DFT results

Within rev-vdW-DF2, H atom on Ni-terminated δ-Ni₂Si(100) with axes b < a < c and a SiCl precoverage of 3.8 nm⁻² (supercell area of 1.05 nm²) is found to have a d_min(H–Ni), adsorbate H to surface Ni of 1.63 Å.